Calculated properties

| Crystal | Space group | Case | Method | Remark | Result |
|---|---|---|---|---|---|
| Y2C3N6 | C2/m | - | DFT (PBEsol) | doubtful | mh* (harmonic average over directions) 1.456 m_e |
| BaCaMg4Sb4 | Cmmm | (1+1) SL | HSE06 hybrid DFT | - | formation enthalpy -0.76 eV/atom |
| YPtNiIn | P63mc | - | DFT-LDA | doubtful: it includes the strain energy of another functional's geometry | formation enthalpy -0.70 eV/atom |
| NbPt | Pmma | - | DFT (PBEsol) | - | atomic volume 15.9 Å3/atom |